DFT results

According to DFT-r2SCAN, O vacancy in the vicinity of the a-SiO₂/a-Y₂O₃ interface (3-coordinated site (all Y) in amorphous Y₂O₃, 4.3 Å away from interface 1) (remark: one site in one model; shallow levels aren't counted; a lower structure may be missing) has a q(E_F = E_VBM), a-Y₂O₃ of 2 e and a stable charge state at the CBM of amorphous Y₂O₃ of 0.00 e.